N4Sc5 (I4/m, No. 87) by r2SCAN -> K0 169 GPa